Simulation summary

When the band of the torsion of OH bonded to Si (mixed with the bend of OH bonded to In; one mode per cell) at the reacting site before the step In-O-H* + HfCl4 → In-O-HfCl3* + HCl (earlier: InMe3 binds at O-H and loses Me as CH4, then H2O replaces the grafted group's Me with OH, releasing CH4 (twice)) on hydroxylated α-cristobalite SiO2(101) (single silanols, 4.9 OH/nm²) (1.6 nm² per periodic cell) is calculated with PBEsol (remark: not checked against measurements; less sure, as it couples to atoms that were held), the infrared band strength per cell for out-of-plane polarisation is 3.8 km/mol.